With r²SCAN, we obtain for hcp-Ru STGB (10$\bar{1}$2)[1$\bar{2}$10] with Sn solute (Ru-site substitution, d = 3.4 Å from the GB plane, GB area per solute 0.69 nm²) (remark: this method missed its lab check) an E$_{seg}$ vs. substitutional solute in bulk Ru (E$_{seg}$ < 0: segregation favored) of -0.18 eV.
Calculations on Ti at the coincidence interface of Ru(0001) with Ti-terminated TiN(111) (areal solute density 1/1.01 nm⁻², commensurate 16:13 surface cells, θ = 13.9°, ε(TiN) = 0.3%, 0.3%) with RPBE (remark: not checked against measurements; an idealized interface, with no sites tried inside the TiN) yield an energy change on moving the solute from a substitutional site in bulk Ru to the most stable segregation site of -0.18 eV.